Calculated properties

amorphous Si64Zn14Ca11P11 oxide by r2SCAN+rVV10 (remark: a learned potential made the glass) → mass density 2.706 g/cm3, Young's modulus 61.544 GPa, average cation coordination number 4.208, average bond length 1.775 Å, energy of formation -2.800 eV per atom
amorphous boron silicon aluminum oxynitride (B0.36Si0.33Al0.31O0.903N0.508) by r2SCAN+rVV10 (remark: a learned potential made the glass) → mass density 2.593 g/cm3, Young's modulus 121.263 GPa, average cation coordination number 3.738, average bond length 1.654 Å, energy of formation -2.148 eV per atom
amorphous In7Se69Te24 by r2SCAN+rVV10 (remark: a learned potential made the glass) → mass density 4.886 g/cm3, Young's modulus 16.736 GPa, average coordination number Z 2.386, average bond length 2.566 Å, energy of formation -0.011 eV per atom
a-InZnOx (In:Zn = 58:42) by r2SCAN+rVV10 (remark: a learned potential made the glass) → mass density 6.539 g/cm3, Young's modulus 108.299 GPa, average cation coordination number 5.074, average bond length 2.105 Å, energy of formation -1.690 eV per atom